When a surface Hf atom (bonded to 6 O, and to O of the adsorbate; 1.1 Å below the adsorbate-free surface's top heavy atom) beside intact adsorbed H2O2 on surface-hydroxylated m-HfO2(001) (7.6 OH_br/nm²) (coverage 0.95 per nm²) is calculated with PBEsol ΔSCF on r2SCAN+rVV10 geometries (remark: its lab check passed, but had no case like this; its calibration, in a metal, may not carry over; less sure for a transition metal in a compound), the Hf 4f7/2 core ionization energy (relative to the vacuum level of the surface with no adsorbate, calibrated using one experimental peak) is 21.01 eV.